Computed values

crystal  system  functional  remark  Mo 3d5/2 core-level binding energy relative to E_F (calibrated against one experimental peak) [eV]  ΔBE(Mo 3d5/2) vs. the substrate peak [eV]  initial-state Mo 3d5/2 chemical shift referenced to the substrate signal [eV]  Mo 3d5/2 final-state shift vs. the substrate line [eV]
bare Mo(110)  surface Mo atom (bonded to 10 Mo, and to Ni of the adsorbate; level with the adsorbate-free surface's top heavy atom) beside intact adsorbed NiCp2, coverage 0.89 per nm²  r2SCAN ΔSCF on r2SCAN+rVV10 geometries  its lab check passed, but had no case like this; partly dissociated, with a bond stretched by over 18%; at best metastable, as a reacted form is lower  227.70  -0.19  -0.08  -0.11